Computed values

We ran HSEsol on a (11-20) slab of ordered Al0.5In0.5CuO2 [P-3m1] (7.8 Å film) and found that its ionization potential is 5.34 eV.

When ordered Sn0.5Ge0.25Si0.25 [R3m] is calculated with MACE-MPA-0 (machine-learned potential), the cell volume per atom is 27.8 Å³ per atom.

When the (111) surface of Au3Cu [Pm-3m] (11.5 Å film) is calculated with LDA, the work function Φ is 5.51 eV.

We ran LDA on O_i⁰ in Cl6 Rb2 Sb1 [Fm-3m] (36-atom cell) and found that its N(E) within ~0.4 eV of E_F is 0.174 states/eV per atom.

We ran revPBE on the (100) surface of ZrTiO4 [C2/m] (10.1 Å film) and found that its conduction band minimum below the vacuum level is 3.54 eV.

We ran PBE+rVV10L on Vac_Pb⁰ in Ge3 Pb1 [P-4m2] (32-atom cell, Ge-rich) (remark: doubtful: it includes the strain energy of another functional's geometry) and found that its ΔE_f is 1.69 eV.

We ran PBE on Sn_Ta in Ge1 Si1 Ta1 [P3212] (1 in 9) and found that its N(E) within ~0.4 eV of E_F is 0.355 states/eV per atom.

We ran PBE+D3(BJ) on P_S in ordered AlSe0.5S0.5 [P-6m2] (1 in 8) and found that its a-axis length is 3.664 Å, its c-axis lattice parameter is 15.65 Å, its average distance from the dopant site to its 3 nearest neighbors is 2.321 Å and its relative variation of the volume per atom is -0.702 %.

When ordered Mg0.25Cd0.25Zn0.5O [Amm2] is calculated with PBEsol, the cell volume per atom is 13.4 Å³ per atom.

When a (010) slab of C6 Hf1 Si3 Ti2 [Cm] (4.8 Å film) is calculated with PBE (remark: doubtful: the gap is so narrow that the bands may be crossed or inverted), the calculated lowest direct bandgap is 0.202 eV.

We ran HSE06 on a (010) slab of Ga1 In2 Sb3 [Imm2] (6.9 Å film) and found that its ionization potential is 4.86 eV.

We ran revPBE on a (10-10) slab of Mn1 Nb1 [R-3m] (6.0 Å film) (remark: doubtful) and found that its work function Φ is 3.87 eV.